zirconium tantalum silicide (ZrTaSi) (space group I4/mmm) was studied in SG4, where its lowest q = 0 optical phonon frequency ν_opt (minus sign if imaginary) equals 139.4 cm^-1. Within HSE06 hybrid DFT, Cd1 Hg2 S5 Se1 Zn3 (space group Cm) (at the lattice parameters of MgZn3Hg2S5Se) (remark: without LO-TO splitting) is found to have a highest phonon wavenumber at q = 0 (without LO–TO splitting) of 324 cm^-1. ordered Au2AgZn0.5Cd0.5 (space group I4/mmm) (under uniaxial strain of +1% in the [110] direction) was studied in DFT (PBEsol) (remark: without LO-TO splitting), where its highest phonon wavenumber at q = 0 (without LO–TO splitting) equals 166 cm^-1. ordered PbSn0.5Ge0.5P2 (space group I-4) (at the lattice parameters of Cd2SnGeP4) was studied in r2SCAN meta-GGA, where its average DOS within approximately ±0.2 eV of the Fermi level equals 0.280 states/eV per atom. the W-Nb-Mo compound W2NbMo (space group P-1) was studied in r2SCAN meta-GGA, where its mass per unit volume equals 14.21 g/cm³, its average nearest-neighbor distance equals 2.746 angstrom, its cell parameter a equals 5.289 angstrom, its cell length b equals 5.296 angstrom, its c-axis length equals 5.538 angstrom and its mean interatomic distance between molybdenum and its 8 nearest neighbouring atoms equals 2.760 angstrom. ordered Mg0.5Hg0.5S0.75Se0.25 (space group R3m) was studied in PET-OMat-S (machine-learned potential), where its enthalpy of formation equals -0.75 eV per atom. Within DFT (PBEsol), ordered Ba0.5Ca0.5 (space group Cmmm) (at the lattice parameters of BaSr) is found to have a computed bandgap energy of 0.00 eV. Ru6ZnSi (space group P4/mmm) (on the lattice of Fe6ZnSi) was studied in r2SCAN meta-GGA, where its average DOS within approximately ±0.2 eV of the Fermi level equals 0.924 states/eV per atom.